Calculated properties

## the gas-phase reaction POCl3 + HF → POFCl2 + HCl
ωB97M(2)//PBE0-D3(BJ) results
remark: not checked against measurements; the barrier from the reactants' complex may be much higher
activation enthalpy at 298 K (one step, from separated reactants): 202.8 kJ/mol

## supported Ag_6 cluster on a graphene sheet, lowest-energy isomer identified, without surface reaction
rev-vdW-DF2 results
remark: the same calculation in r2SCAN+rVV10 missed its lab check; the program warned about an electronic state
energy to detach one atom as an isolated adatom: 2.26 eV

## rutile germanium dioxide (P4$_{2}$/mnm, tetragonal), Ge monovacancy complexed with a F dopant on an O site, charge -2, spin 1/2, about Cs symmetry, nucleus: O with 3 Ge at 1.87 to 1.92 Å, 2.65 Å from the atom with the most spin, mean of 2 alike
PBEsol on HSE06 geometries results
isotropic ¹⁷O hyperfine coupling a: -0.41 MHz
axial ¹⁷O hyperfine coupling b (A∥ = a + 2b): -5.01 MHz
quadrupole coupling eQVzz/h of ¹⁷O: 7.08 MHz
net spin on the atom (in its Voronoi cell): 0.028 electrons

## Ni$_{13}$Lu$_{4}$C$_{4}$ (Cmmm, orthorhombic), relaxed using the r2SCAN functional, c the shortest axis and b the longest
r²SCAN + spin-orbit coupling results
mean Fermi velocity: 2.22 ×10⁵ m/s

## HfO$_{2}$ (amorphous, 6.7 surface OH per nm²), surface Hf atom (bonded to 6 O, and to O of the adsorbate; 3.1 Å below the adsorbate-free surface's top heavy atom) beside reacted hexafluoroacetylacetone (enol) (split into C5HF6O2 (on Hf) and H (on O)), adsorbate coverage of 0.84 per nm²
HSE06 ΔSCF on r²SCAN+rVV10 geometries results
remark: its lab check passed, but had no case like this; one small patch, and a learned potential made the glass; its calibration, in a metal, may not carry over; other products may be lower; less sure for a transition metal in a compound
core-level Hf 4f7/2 binding energy (from the vacuum level of the adsorbate-free surface, calibrated to one measured line): 21.18 eV

## In-Ga-Zn oxide (amorphous, 2:1:1 metal atomic ratio), O atom (bonded to 1 In, 1 Ga and 2 Zn at 1.88 to 2.27 Å), undefected host, quenched structure no. 5
r²SCAN with semicore states results
remark: such values missed their lab check; a learned potential made the glass
quadrupole coupling C_Q of ¹⁷O: 1.93 MHz

## hydrogen-passivated Si$_{0.5}$Ge$_{0.5}$(100)-(2×1) surface with a single H on every dimer atom, reaction Si-H* + SiH3Me → Si-SiH2Me* + H2 (SiH3Me = methylsilane), 1.22 nm² periodic slab model
r²SCAN+rVV10 results
remark: this method missed its lab check on barriers; one random arrangement of the alloy; other bonds change too
activation barrier (from the adsorbed state): 2.22 eV
transition-state energy (relative to the separated reactants): 1.97 eV

## gas-phase reaction Al(CH3CH(CH2)CH3)2(MeCp) → Al(CH3CH(CH2)CH3)(CH3CHCH2)(MeCp) + CH3
RPBE//PBE0-D3(BJ) results
remark: not checked against measurements
reaction enthalpy at 298 K: 277.1 kJ/mol

## gaseous AlCl(NH2), name: amidochloroaluminium
binary-encounter-Bethe (BEB) theory on Hartree-Fock orbitals with an ωB97M-V threshold results
remark: not checked against measurements
total electron-impact ionization cross section at 10 eV: 0.309 Å²
total electron-impact ionization cross section at 12 eV: 0.703 Å²
total electron-impact ionization cross section at 15 eV: 1.88 Å²
total electron-impact ionization cross section at 20 eV: 3.97 Å²
total electron-impact ionization cross section at 30 eV: 6.62 Å²
total electron-impact ionization cross section at 50 eV: 8.55 Å²

## the reaction HfBr3* → HfBr2* + Br* on Hf/N-terminated HfN(100)
harmonic transition-state theory on RPBE//rev-vdW-DF2 results
remark: the program warned about an electronic state
log10 of the forward rate constant in s⁻¹ (200 °C): 9.3
log10 of the forward rate constant in s⁻¹ (300 °C): 9.9
log10 of the forward rate constant in s⁻¹ (400 °C): 10.3
log10 of the backward rate constant in s⁻¹ (300 °C, per site at unit coverages): 6.8

## Ca-doped polar orthorhombic ZrO$_{2}$ (Pca2₁) with Ca on 3.12% of cation sites and charge-compensating vacancies on 1.56% of O sites, -2% biaxial strain relative to the polar phase's (001) plane, lowest-energy orientation for this phase, one Zr$_{31}$CaO$_{63}$ SQS cell
r²SCAN+rVV10 results
remark: not checked against measurements
energy relative to the polar Pca21 film: -24.6 meV per formula unit

## a-InGaZnO$_{4}$ cooled at a rate of 3 × 10¹² K/s, Ga atom (bonded to 4 O; 3.72 Å from the defect) at an O vacancy (charge 0; the missing O was bonded to 1 Ga and 2 Zn; nearest metals Ga at 1.4 Å, Zn at 1.8 Å, Zn at 1.9 Å, Ga at 2.9 Å and Ga at 3.0 Å)
HSE06 on r²SCAN geometries results
remark: such values missed their lab check; a learned potential made the glass
quadrupole coupling C_Q of ⁷¹Ga: -10.6 MHz

## beta-gallium oxide (C2/m, monoclinic), oxygen monovacancy (V_O), threefold-coordinated O site with two octahedral Ga neighbors, neutral charge state, defect concentration 1×10²⁰ cm⁻³, directionally averaged
PBEsol (partly with r²SCAN force constants) + T-matrix and Boltzmann transport results
remark: the same calculation in r2SCAN missed its lab check; a lower structure may have been missed; this charge state may not be the stable one
lattice thermal conductivity at 300 K (free paths limited by boundaries to 20 nm): 5.22 W/(m K)
lattice thermal conductivity at 300 K (free paths limited by boundaries to 100 nm): 7.96 W/(m K)
lattice thermal conductivity at 300 K (free paths limited by boundaries to 1000 nm): 11.2 W/(m K)

## In-Ga-Zn oxide (amorphous, 1:1:2 metal atomic ratio), O atom (neighbours Ga at 1.87 Å (which has 4 O), In at 2.09 Å (6 O), Zn at 2.12 Å (4 O), In at 2.29 Å (6 O); 3.66 Å from the defect) at interstitial H (charge -1; as H on metal; nearest metals Ga at 1.6 Å, Zn at 2.1 Å, Ga at 2.6 Å, Zn at 2.7 Å and Ga at 3.1 Å)
LAK ΔSCF on r²SCAN geometries results
remark: not checked against measurements; a learned potential made the glass; usually not the lowest form at this charge; without the cell's charged background, about 0.2 eV higher per unit of positive charge
core-level O 1s binding-energy shift (relative to its element's mean in the defect-free film): -0.04 eV

## the reaction Si2* → 2 Si* on Al-terminated γ-TiAl(110)
rev-vdW-DF2 results
remark: the saddle has no imaginary mode on a rigid slab
Si-Si distance in the transition state (breaking bond): 3.80 Å
net Bader charge on the adsorbate in the transition state: -2.64 e
zero-point correction to the forward barrier: -0.02 eV

## an extra Na atom in amorphous La2Si2O7, charge +1, mean over cells
r2SCAN meta-GGA results
remark: a learned potential made the glass
Bader charge of Na (at the transition state of migration): 0.86 e
net spin moment (at the transition state of migration): 0 μB
distance from Na to its nearest atom (at the transition state of migration): 2.17 Å
strain energy of the glass (at the transition state of migration): 1.38 eV

## Ir (Fm-3m), step along [011] on the (100) surface, unreconstructed, one layer high, from the vicinal (3 -1 1) surface with terraces 4.1 Å wide
r²SCAN+rVV10 on rescaled PBEsol geometries results
remark: such dipoles came out smaller than the few measured ones
step dipole moment per period (positive if it lowers the work function): 0.109 D

## a Si dangling bond (backed by three N) near the interface of Si3N4 on the polar faces of Al0.25Ga0.75N, 5.1 Å into the amorphous Si3N4 from interface 2, the N face, (000-1), of Al0.25Ga0.75N against Si3N4, total charge 0, reaction: Si-H + HF → Si-F + H2
r2SCAN meta-GGA results
remark: one path at one site in one model; not checked against measurements
energy of the initial state relative to the neutral passivated site alone and HF in the gas: 0.03 eV
energy of the transition state relative to the neutral passivated site alone and HF in the gas: 1.71 eV
energy of the final state relative to the neutral passivated site alone and HF in the gas: 1.00 eV
reaction energy from separated reactants to separated products: -1.33 eV

## Si(100)-2×1 surface saturated with H–Si–Si–NH$_{2}$ dimers, all oriented the same way within a row, Cl atom (bonded to B; one of 3 alike) of intact adsorbed BCl3, adsorbate coverage of 0.85 per nm²
r²SCAN+rVV10 results
bond length Cl-B: 1.85 Å
height above the adsorbate-free surface's top heavy atom: 0.2 Å

## alpha-quartz silica (P3$_{2}$21, trigonal), Cu dopant on a Si site, μ$_{tot}$(q = 0) = 3 μB, μ$_{tot}$(q = -1) = 2 μB
HSE06 hybrid DFT results
mass-weighted displacement ΔQ between the charge states (0/-1): 2.97 amu^½ Å
largest displacement of an atom between the charge states (0/-1): 0.22 Å

## an isolated pair of neutral P and Pb atoms, lowest electronic state found, head-on collision, by centre-of-mass energy
scalar-relativistic MP2 results
remark: not checked against measurements; lacks spin-orbit coupling, which matters here
distance of closest approach (at 1 eV): 1.847 Å
distance of closest approach (at 3 eV): 1.763 Å
distance of closest approach (at 10 eV): 1.594 Å
distance of closest approach (at 30 eV): 1.370 Å
distance of closest approach (at 100 eV): 1.088 Å

## gas-phase dissociative ionization e⁻ + NbO(OMe)3 → Nb(OMe)3⁺ + O + 2 e⁻
ωB97M-V//ωB97X-D3(BJ) results
remark: not checked against measurements
thermochemical threshold energy at 0 K: 13.30 eV

## [Al(C$_{10}$H$_{12}$N$_{2}$O$_{8}$)]⁻ + H$_{2}$O = [Al(C$_{10}$H$_{12}$N$_{2}$O$_{8}$)(OH)]²⁻ + H⁺ (aqueous), ligand, in any protonation state: ethylenediaminetetraacetate
ωB97M-V/SMD//B3LYP-D4 with no outer waters and a literature proton hydration energy results
remark: this method missed its lab check; the method's mean absolute error on like measurements is 4.1 log units
pKa at 25 °C: 11.4
standard Gibbs energy of reaction at 25 °C: 65.1 kJ/mol

## alpha-Al2O3 (R-3c), vacancy of Al, net spin 2 μB at charge -1 and 1 μB at charge -2, in a metastable form at charge -1
r2SCAN meta-GGA results
remark: less sure for a partly filled level; such energies were too low in their lab check
vertical emission energy if radiative (electron capture at charge -1): 5.58 eV
vertical photoionization energy (electron release from charge -2): 6.72 eV
vertical emission energy if radiative (hole capture at charge -2): 0.43 eV
vertical photoionization energy (hole release from charge -1): 1.57 eV